rhodium thermal ALD on the Rh(111) surface by alternating RhF₆ and CH₃OH pulses (doses: 10 Pa for 2 s then 100 Pa for 10 s, with 5 s purges) was studied in a mean-field microkinetic model on r2SCAN+rVV10//rev-vdW-DF2 (worse than guessing on published processes) (remark: this model missed its lab check; saturation is unsure, as dense layers rebuild the surface; the slab's lower magnetic state isn't used; no growth of Rh, with solid C favoured; that may be false, as this functional puts deposition too far uphill; not yet steady), where its net growth per cycle of rhodium at a deposition temperature of 400 °C equals 0.066 atoms/nm².